crystal, space group, case, theory, result
PdIn2F5, "P4/mmm, No. 123", -, r2SCAN meta-GGA, DOS within ~0.2 eV of EF 0.067 states/eV per atom
CsCl-type RhIn, Pm-3m, +1% biaxial strain in the (110) plane, DFT-LDA, DOS within ~0.2 eV of EF 0.623 states/eV per atom; ⟨vF⟩ 3.709 10⁵ m/s
famatinite-type Cu3AsSe4, -, "+1.5% biaxial strain in (110), no Poisson relaxation", DFT (PBEsol), DOS within ~0.2 eV of EF 0.376 states/eV per atom; E(ε) − E(0) 3.762 meV/atom; ⟨σ∥⟩ (tension positive) 2.296 GPa
Ti4PtGa, I422, "+2.4% biaxial strain in the (110) plane, other dimensions held", DFT (PBEsol), DOS within ~0.2 eV of EF 1.411 states/eV per atom; E(ε) − E(0) 15.94 meV/atom; ⟨σ∥⟩ (tension positive) 6.490 GPa